Calculated properties

Crystal  System  Theory  Remark  Core-level C 1s binding-energy shift (relative to C bonded to 2 H, O and C in gaseous Al(OEt)3) [eV]
silanol-terminated SiO2 (α-cristobalite, (101) face) with 4.9 single ≡Si–OH sites per nm²  C atom (bonded to 2 H, O and C; one of 3 alike) of intact adsorbed Al(OEt)3, surface coverage 0.61 nm⁻²  HSE06 ΔSCF on r2SCAN+rVV10 geometries  not checked against measurements  -0.34